First-principles data

Formula	Symmetry	Theory	Result	expt.
Suzuki-type MgNa$_{6}$Cl$_{8}$	-	r²SCAN	percentage of the positive CTE contribution offset by negative-Grüneisen modes at 300 K (r2SCAN) 1 %; (∂P/∂T)_V (high-T limit, r2SCAN) 2.45 MPa/K	-
α-Y$_{2}$Si$_{2}$O$_{7}$	-	r²SCAN	percentage of the positive CTE contribution offset by negative-Grüneisen modes at 300 K (r2SCAN) 0.00 %; r2SCAN full-QHA average linear CTE at 300 K 5.8 10⁻⁶/K	Y2Si2O7 (β, C2/m): linear thermal expansion coefficient = 3.88 10⁻⁶/K (ceramic, 298 to 1373 K)
orthorhombic Sn$_{2}$ZrO$_{6}$	Cmmm, #65	r²SCAN	percentage of the positive CTE contribution offset by negative-Grüneisen modes at 300 K (r2SCAN) 20 %; r2SCAN-calculated κ$_{ph}$/CLTE at T = 300 K 8.68 MW/m	-
Lu5Zr3Co16	P-4m2	r²SCAN	percentage of the positive CTE contribution offset by negative-Grüneisen modes at 300 K (r2SCAN) 0.00 %; r2SCAN full-QHA average linear CTE at 300 K 11.6 10⁻⁶/K	-
sapphire (Al$_{2}$O$_{3}$)	-	r²SCAN	percentage of the positive CTE contribution offset by negative-Grüneisen modes at 300 K (r2SCAN) 0.00 %; r2SCAN full-QHA average linear CTE at 300 K 5.7 10⁻⁶/K	linear thermal expansion coefficient = 8 10⁻⁶/K (dense ceramic)
calcite-type AlBO$_{3}$	-	r²SCAN	percentage of the positive CTE contribution offset by negative-Grüneisen modes at 300 K (r2SCAN) 0.00 %; r2SCAN full-QHA average linear CTE at 300 K 5.4 10⁻⁶/K	-
orthorhombic In$_{2}$Ca$_{2}$O$_{5}$	Pnma, #62	r²SCAN	percentage of the positive CTE contribution offset by negative-Grüneisen modes at 300 K (r2SCAN) 1 %; r2SCAN full-QHA average linear CTE at 300 K 8.7 10⁻⁶/K	-
Li3Ag2F4	P-3m1	r²SCAN	percentage of the positive CTE contribution offset by negative-Grüneisen modes at 300 K (r2SCAN) 0.00 %; r2SCAN full-QHA average linear CTE at 300 K 38.9 10⁻⁶/K; Young's modulus times the square of the r2SCAN mean linear thermal expansion coefficient at 300 K 88.7 J/(m³ K²)	-
monoclinic Al$_{10}$Si$_{2}$O$_{19}$	Pm, #6	r²SCAN	percentage of the positive CTE contribution offset by negative-Grüneisen modes at 300 K (r2SCAN) 15 %; r2SCAN full-QHA average linear CTE at 300 K 2.9 10⁻⁶/K	-
Zr3GeO8	I-42m	r²SCAN	percentage of the positive CTE contribution offset by negative-Grüneisen modes at 300 K (r2SCAN) 0.00 %; r2SCAN full-QHA average linear CTE at 300 K 6.4 10⁻⁶/K	-
cubic Mg$_{24}$Dy$_{5}$	I-43m, #217	r²SCAN	percentage of the positive CTE contribution offset by negative-Grüneisen modes at 300 K (r2SCAN) 0.00 %; r2SCAN full-QHA average linear CTE at 300 K 19.0 10⁻⁶/K; Young's modulus times the square of the r2SCAN mean linear thermal expansion coefficient at 300 K 18.5 J/(m³ K²)	-
tetragonal Rh$_{5}$NiLa$_{8}$	I-4, #82	r²SCAN	percentage of the positive CTE contribution offset by negative-Grüneisen modes at 300 K (r2SCAN) 0.00 %; r2SCAN full-QHA average linear CTE at 300 K 13.4 10⁻⁶/K; absolute deviation from 8 × 10⁻⁶/K of the average CLTE between 300 and 1000 K, calculated with r²SCAN 4.7 10⁻⁶/K	-